DFT results

At the r²SCAN level, an H atom (of a hydroxyl; nearest O at 0.994 and 1.70 Å; its O has Ga at 1.86 Å (which has 4 O), In at 2.11 Å (5 O)) at interstitial H (charge -1; as a hydroxyl; nearest metals Ga at 2.4 Å, In at 2.4 Å, Ga at 2.6 Å, Ga at 2.7 Å and Ga at 3.3 Å) in amorphous In-Ga-Zn oxide (In:Ga:Zn = 1:4:1) (remark: such values missed their lab check, which had only other elements; a learned potential made the glass; metals trap two of the electrons, and in HSE06 such forms are almost never as stable as charge +1; includes a lasting rearrangement of the glass) shows a quadrupolar coupling C_Q(²H) of 0.208 MHz and a η (EFG) of 0.13. At the HSE06 on r²SCAN geometries level, an H atom (neighbours Zn at 1.68 Å (which has 3 O), Ga at 1.90 Å (4 O), Zn at 2.22 Å (4 O); nearest O at 2.42 and 2.46 Å) at an O vacancy holding one H (charge -1; as H on metal; the missing O was bonded to 2 Ga and 2 Zn; nearest metals Ga at 1.3 Å, Zn at 1.8 Å, Zn at 2.0 Å, Zn at 3.1 Å and Ga at 3.6 Å) in amorphous InGaZnO_x (In/Ga/Zn molar ratio 1/3/6) (remark: such values missed their lab check, which had only other elements; a learned potential made the glass; metals trap two of the electrons, and in HSE06 such forms are almost never as stable as charge +1; includes a lasting rearrangement of the glass) shows a quadrupolar coupling C_Q(²H) of 0.043 MHz and a η (EFG) of 0.32. According to HSE06 on r²SCAN geometries, an H atom (of a hydroxyl; nearest O at 0.984 and 1.89 Å; its O has Zn at 2.01 Å (which has 4 O), Ga at 2.03 Å (4 O)) at interstitial H (charge -1; as a hydroxyl; nearest metals Zn at 2.6 Å, Ga at 2.6 Å, Ga at 2.7 Å, In at 3.3 Å and In at 3.3 Å) in amorphous In-Ga-Zn oxide (In:Ga:Zn = 1:3:2) (remark: such values missed their lab check, which had only other elements; a learned potential made the glass; metals trap two of the electrons, and in HSE06 such forms are almost never as stable as charge +1) has a quadrupolar coupling C_Q(²H) of 0.240 MHz and a η (EFG) of 0.04. At the LAK on r²SCAN geometries level, an H atom (of a hydroxyl; nearest O at 0.973 and 2.82 Å; its O has Zn at 1.94 Å (which has 4 O), Zn at 2.07 Å (4 O), In at 2.38 Å (6 O)) at interstitial H (charge -1; as a hydroxyl; nearest metals In at 2.4 Å, Zn at 2.5 Å, Zn at 2.6 Å, Zn at 2.8 Å and Zn at 2.9 Å) in non-crystalline In-Zn oxide of metal composition In:Zn = 1:3 (remark: such values missed their lab check, which had only other elements; a learned potential made the glass; it may ionize in a larger cell; metals trap two of the electrons, and in HSE06 such forms are almost never as stable as charge +1; includes a lasting rearrangement of the glass) shows a quadrupolar coupling C_Q(²H) of 0.272 MHz and a η (EFG) of 0.03.